DFT results

formula	symmetry	case	functional	remark	result
ZrTiSi2	Pmn21	(010) surface, 20.3 Å film	PW91	-	workfunction 2.73 eV
monoclinic ordered Sn₀.₅Ge₀.₅Se₀.₂₅Te₀.₇₅	Cm	-	GLLB-SC	-	calculated E_g 0.52 eV
YAl2N3	Cmc21	(110) surface, 10.0 Å film	GGA-PBE	-	valence band maximum below the vacuum level 3.69 eV
PdNi3GeSi	P21/m	-	MACE-MPA-0 (machine-learned potential)	-	G_Hill 47.13 GPa; E_VRH 129.4 GPa
(110) orthorhombic ordered Ge₀.₂₅Si₀.₇₅ surface	Pmma	d_slab = 6.9 Å, hydrogen termination	LDA	-	valence band maximum below the vacuum level 5.55 eV
(110) tetragonal La₂CuSi surface	P4/mmm	10.3 Å thin film	GGA-PBE	-	surface energy γ 0.70 J/m2
rock-salt AlAs	Fm3̄m	neutral vacancy on the aluminum sublattice, Al-rich environment, 54 atoms per supercell	r²SCAN	doubtful	defect formation enthalpy ΔH_f 1.53 eV
trigonal CsRbZrF₆	P3m1	-	GGA-PBE	-	atomic volume 19.8 Å³/atom
(100) tetragonal Bi₂O₂S surface	I4/mmm	7.6 Å thin film	GGA-PBEsol	-	valence band maximum below the vacuum level 4.98 eV
D022 TiAl₃	-	-	revPBE	-	D(E) averaged from about 0.4 eV below to about 0.4 eV above E_F 0.442 states/eV per atom
InGaP2	P3m1	(11-20) surface, 4.0 Å film	HSE06@PBE	-	valence band maximum below the vacuum level 6.13 eV
half-Heusler ScNiSb	-	neutral interstitial scandium, 24 atoms per supercell, pure elements as reference	r2SCAN+rVV10	doubtful: it includes the strain energy of another functional's geometry	defect formation enthalpy ΔH_f 2.63 eV